Calculated properties

r²SCAN+rVV10 run on clean (110) facet of W, HfCl4 adsorbed on a full inhibitor layer of (dimethylamino)dimethyl(3,3,3-trifluoropropyl)silane (bound by SiMe2(C2H4CF3)(NMe2) → SiC6H13NF3* + CH3*; 1.3 per nm²), 1.48 nm² cell (remark: the inhibitors move aside, over an unknown barrier) finished: d_min(Cl_molecule–W_surface) = 2.57 angstrom, d_min(Hf_molecule–W_surface) = 2.82 angstrom, h(Hf) of the precursor above the uppermost heavy atom of the unperturbed layer = -4.5 angstrom, Bader charge of the adsorbate = -0.65 e